Calculated properties

Crystal; Symmetry; Case; Method; Net magnetic moment [μB per atom]
Fe6MnPdPt2; P4mm; -0.5% axial strain in the [001] direction; PBEsol; 1.66